Simulation summary

Within harmonic transition-state theory on rev-vdW-DF2, Nb(CO)3* dissociation to Nb(CO)2* + CO* on NbSi2(10-12)-Si (remark: this method missed its lab check on barriers) is found to have a log10 of the forward rate constant in s⁻¹ at 200 °C of 9.5, a log10 of the forward rate constant in s⁻¹ at 300 °C of 10.0, a log10 of the forward rate constant in s⁻¹ at 400 °C of 10.4 and a log10 kb (s⁻¹ per site, unit coverages) at 300 °C of 9.7.
Within harmonic transition-state theory on rev-vdW-DF2, the reaction CH3C(C)CC(CH3)CO* → CH3C(C)CCCH3* + CO* on Ru(10-11) (remark: this method missed its lab check on barriers) is found to have a log10 of the forward rate constant in s⁻¹ at 200 °C of 3.2, a log10 of the forward rate constant in s⁻¹ at 300 °C of 5.1, a log10 of the forward rate constant in s⁻¹ at 400 °C of 6.5 and a log10 kb (s⁻¹ per site, unit coverages) at 300 °C of -0.2.
Within harmonic transition-state theory on RPBE//rev-vdW-DF2, the reaction MoCp2* → Mo(cyclo[CCHCHCHCH])(Cp)* + H* on Mo(110) is found to have a log10 of the forward rate constant in s⁻¹ at 200 °C of 5.0, a log10 of the forward rate constant in s⁻¹ at 300 °C of 6.4, a log10 of the forward rate constant in s⁻¹ at 400 °C of 7.4 and a log10 kb (s⁻¹ per site, unit coverages) at 300 °C of -0.3.
the reaction hfac* → CF2C(O)CHC(CF3)O* + F* on Al-terminated θ-CuAl2(001) (hfac: hexafluoroacetylacetonate) was studied in harmonic transition-state theory on rev-vdW-DF2 (remark: this method missed its lab check on barriers; the surface itself rearranges), where its log10 of the forward rate constant in s⁻¹ at 200 °C equals 9.0, its log10 of the forward rate constant in s⁻¹ at 300 °C equals 9.8 and its log10 of the forward rate constant in s⁻¹ at 400 °C equals 10.4.
Ta(NH)Br4_ad + H_ad → Ta(NH)Br3_ad + HBr_ad on TaN(10-11) (ε phase, N-terminated) was studied in harmonic transition-state theory on r2SCAN+rVV10//rev-vdW-DF2 (remark: the same calculation in rev-vdW-DF2 missed its lab check on barriers; only an estimate, as no saddle converged), where its log10 of the forward reaction rate per site in s⁻¹ at unit coverages and 200 °C equals -5.2, its log10 of the forward reaction rate per site in s⁻¹ at unit coverages and 300 °C equals -2.1, its log10 of the forward reaction rate per site in s⁻¹ at unit coverages and 400 °C equals 0.1 and its log10 kb (s⁻¹ per site, unit coverages) at 300 °C equals 12.7.
the CH3C(CH2)NCHC* → CH2C(CH2)NCHC* + H* step on the Ni-terminated δ-Ni2Si(100) slab (axes b < a < c) was studied in harmonic transition-state theory on optB88-vdW//rev-vdW-DF2 (remark: the same calculation in rev-vdW-DF2 missed its lab check on barriers; the surface itself rearranges), where its log10 of the forward rate constant in s⁻¹ at 200 °C equals 3.7, its log10 of the forward rate constant in s⁻¹ at 300 °C equals 5.3, its log10 of the forward rate constant in s⁻¹ at 400 °C equals 6.4 and its log10 kb (s⁻¹ per site, unit coverages) at 300 °C equals 8.0.
the reaction CCHCHO* + O* → CCHCO* + OH* on the Ir(111) surface was studied in harmonic transition-state theory on rev-vdW-DF2 (remark: this method missed its lab check on barriers), where its log10 of the forward reaction rate per site in s⁻¹ at unit coverages and 200 °C equals -4.5, its log10 of the forward reaction rate per site in s⁻¹ at unit coverages and 300 °C equals -1.2, its log10 of the forward reaction rate per site in s⁻¹ at unit coverages and 400 °C equals 1.2 and its log10 kb (s⁻¹ per site, unit coverages) at 300 °C equals -0.4.
Within harmonic transition-state theory on r2SCAN+rVV10//rev-vdW-DF2, the decomposition CCN* → C2* + N* over Si-terminated IrSi(011), indexed with b < a < c (remark: the same calculation in rev-vdW-DF2 missed its lab check on barriers; a much lower path may exist) is found to have a log10 of the forward rate constant in s⁻¹ at 200 °C of -20.3, a log10 of the forward rate constant in s⁻¹ at 300 °C of -14.5, a log10 of the forward rate constant in s⁻¹ at 400 °C of -10.4 and a log10 kb (s⁻¹ per site, unit coverages) at 300 °C of -1.6.
the reaction SiH2N(CH3)2* → N(CH3)2* + SiH2* on Si/Ti-terminated C54-TiSi2(131) (axes a < b < c) was studied in harmonic transition-state theory on rev-vdW-DF2 (remark: this method missed its lab check on barriers), where its log10 of the forward rate constant in s⁻¹ at 200 °C equals 10.5, its log10 of the forward rate constant in s⁻¹ at 300 °C equals 11.0, its log10 of the forward rate constant in s⁻¹ at 400 °C equals 11.3 and its log10 kb (s⁻¹ per site, unit coverages) at 300 °C equals 9.5.
Within harmonic transition-state theory on rev-vdW-DF2, the reaction Ir(CH3)F5* + H* → IrF5* + CH4* on Al/Ir-terminated IrAl(110) (remark: this method missed its lab check on barriers; only an estimate, as no saddle converged) is found to have a log10 of the forward reaction rate per site in s⁻¹ at unit coverages and 200 °C of 0.6, a log10 of the forward reaction rate per site in s⁻¹ at unit coverages and 300 °C of 3.1, a log10 of the forward reaction rate per site in s⁻¹ at unit coverages and 400 °C of 4.8 and a log10 kb (s⁻¹ per site, unit coverages) at 300 °C of -7.9.
Within harmonic transition-state theory on RPBE//rev-vdW-DF2, the reaction CH3N(C)CH2CH2NCH3* → CH3N(C)CH2CH2NCH2* + H* on Al/Ni-terminated NiAl(110) is found to have a log10 of the forward rate constant in s⁻¹ at 200 °C of 3.8, a log10 of the forward rate constant in s⁻¹ at 300 °C of 5.3, a log10 of the forward rate constant in s⁻¹ at 400 °C of 6.4 and a log10 kb (s⁻¹ per site, unit coverages) at 300 °C of 6.3.
the reaction Al(N(CH3)2)* + H* → Al* + HN(CH3)2* on Al/Co-terminated CoAl(110) was studied in harmonic transition-state theory on rev-vdW-DF2 (remark: this method missed its lab check on barriers; the saddle is only one stage's, and another may be higher; DFT didn't follow the whole path), where its log10 of the forward reaction rate per site in s⁻¹ at unit coverages and 200 °C equals -5.4, its log10 of the forward reaction rate per site in s⁻¹ at unit coverages and 300 °C equals -2.3, its log10 of the forward reaction rate per site in s⁻¹ at unit coverages and 400 °C equals -0.1 and its log10 kb (s⁻¹ per site, unit coverages) at 300 °C equals 9.1.
Within harmonic transition-state theory on RPBE//rev-vdW-DF2, the elementary step CH3CH2CH2* + * → CH3CH2CH* + H* on RuAl(100) with Al termination is found to have a log10 of the forward rate constant in s⁻¹ at 200 °C of -7.1, a log10 of the forward rate constant in s⁻¹ at 300 °C of -3.6, a log10 of the forward rate constant in s⁻¹ at 400 °C of -1.1 and a log10 kb (s⁻¹ per site, unit coverages) at 300 °C of 3.3.
Within harmonic transition-state theory on RPBE//rev-vdW-DF2, the reaction H2O* + Cl* → HCl* + OH* on Ni/Si-terminated NiSi(111) is found to have a log10 of the forward reaction rate per site in s⁻¹ at unit coverages and 200 °C of 8.5, a log10 of the forward reaction rate per site in s⁻¹ at unit coverages and 300 °C of 9.1, a log10 of the forward reaction rate per site in s⁻¹ at unit coverages and 400 °C of 9.6 and a log10 kb (s⁻¹ per site, unit coverages) at 300 °C of 10.6.
the reaction cyclo[CH(O)CHCH2CHCHCH]* → cyclo[CCH(O)CHCHCHCH2]* + H* on Rh(211) was studied in harmonic transition-state theory on RPBE//rev-vdW-DF2, where its log10 of the forward rate constant in s⁻¹ at 200 °C equals 3.2, its log10 of the forward rate constant in s⁻¹ at 300 °C equals 4.9, its log10 of the forward rate constant in s⁻¹ at 400 °C equals 6.1 and its log10 kb (s⁻¹ per site, unit coverages) at 300 °C equals 6.2.
Within harmonic transition-state theory on optB88-vdW//rev-vdW-DF2, the Mo(NH3)F3(ad) → Mo(NH2)(HF)F2(ad) step on the Mo/N termination of β-Mo2N(001) (remark: the same calculation in rev-vdW-DF2 missed its lab check on barriers) is found to have a log10 of the forward rate constant in s⁻¹ at 200 °C of 0.8, a log10 of the forward rate constant in s⁻¹ at 300 °C of 2.7, a log10 of the forward rate constant in s⁻¹ at 400 °C of 4.1 and a decadic logarithm of the backward rate coefficient in s⁻¹ at 300 °C of 11.3.
Within harmonic transition-state theory on RPBE//rev-vdW-DF2, NH2* → NH* + H* on Co/Si-terminated CoSi2(110) is found to have a log10 of the forward rate constant in s⁻¹ at 200 °C of 1.9, a log10 of the forward rate constant in s⁻¹ at 300 °C of 3.9, a log10 of the forward rate constant in s⁻¹ at 400 °C of 5.2 and a log10 kb (s⁻¹ per site, unit coverages) at 300 °C of 4.2.
Within harmonic transition-state theory on rev-vdW-DF2, the reaction Ru(tmm)(CO)2* → Ru(CO)2* + tmm* on Ru/Si-terminated CsCl-type RuSi(110) (tmm: trimethylenemethane) (remark: this method missed its lab check on barriers; close to its periodic image, so may depend on the cell's size) is found to have a log10 of the forward rate constant in s⁻¹ at 200 °C of -0.3, a log10 of the forward rate constant in s⁻¹ at 300 °C of 2.1, a log10 of the forward rate constant in s⁻¹ at 400 °C of 3.8 and a log10 kb (s⁻¹ per site, unit coverages) at 300 °C of 3.2.
Within harmonic transition-state theory on RPBE//rev-vdW-DF2, the elementary step SiClF2* + * → SiF2* + Cl* on TaSi2(10-12) with Si termination is found to have a log10 of the forward rate constant in s⁻¹ at 200 °C of 7.7, a log10 of the forward rate constant in s⁻¹ at 300 °C of 8.5, a log10 of the forward rate constant in s⁻¹ at 400 °C of 9.1 and a log10 kb (s⁻¹ per site, unit coverages) at 300 °C of 8.5.
the reaction Ti(N(CH3)2)(Cp)* → Ti(N(CH3)2)* + (Cp)* on N/Ti-terminated TiN(100) was studied in harmonic transition-state theory on rev-vdW-DF2 (remark: this method missed its lab check on barriers), where its log10 of the forward rate constant in s⁻¹ at 200 °C equals -13.8, its log10 of the forward rate constant in s⁻¹ at 300 °C equals -9.0, its log10 of the forward rate constant in s⁻¹ at 400 °C equals -5.6 and its log10 kb (s⁻¹ per site, unit coverages) at 300 °C equals 7.9.
Within harmonic transition-state theory on rev-vdW-DF2, cyclo[CCHCHCCHCH]* → CHCHCCHCHC* on W(110) (remark: this method missed its lab check on barriers) is found to have a log10 of the forward rate constant in s⁻¹ at 200 °C of 6.0, a log10 of the forward rate constant in s⁻¹ at 300 °C of 7.3, a log10 of the forward rate constant in s⁻¹ at 400 °C of 8.1 and a decadic logarithm of the backward rate coefficient in s⁻¹ at 300 °C of -5.9.
the reaction CHNH* → CNH* + H* on Si-terminated Mo5Si3(110) was studied in harmonic transition-state theory on r2SCAN+rVV10//rev-vdW-DF2 (remark: the same calculation in rev-vdW-DF2 missed its lab check on barriers; the barrier may be too low, as DFT didn't follow the whole path; a much lower path may exist), where its log10 of the forward rate constant in s⁻¹ at 200 °C equals 1.3, its log10 of the forward rate constant in s⁻¹ at 300 °C equals 3.7, its log10 of the forward rate constant in s⁻¹ at 400 °C equals 5.4 and its log10 kb (s⁻¹ per site, unit coverages) at 300 °C equals 4.9.
the reaction AlH3Cl* → AlH3* + Cl* on Al/Sc-terminated Al3Sc(111) was studied in harmonic transition-state theory on RPBE//rev-vdW-DF2, where its log10 of the forward rate constant in s⁻¹ at 200 °C equals 8.6, its log10 of the forward rate constant in s⁻¹ at 300 °C equals 9.2, its log10 of the forward rate constant in s⁻¹ at 400 °C equals 9.6 and its log10 kb (s⁻¹ per site, unit coverages) at 300 °C equals 7.1.
the elementary step AlBr3* + * → AlBr2* + Br* on Al3Ti(110) with Al termination was studied in harmonic transition-state theory on r2SCAN+rVV10//rev-vdW-DF2 (remark: the same calculation in rev-vdW-DF2 missed its lab check on barriers), where its log10 of the forward rate constant in s⁻¹ at 200 °C equals 11.3, its log10 of the forward rate constant in s⁻¹ at 300 °C equals 11.5, its log10 of the forward rate constant in s⁻¹ at 400 °C equals 11.7, its log10 kb (s⁻¹ per site, unit coverages) at 300 °C equals 11.8 and its common logarithm of the reaction probability per molecule striking the surface from the gas at 300 °C equals 0.0.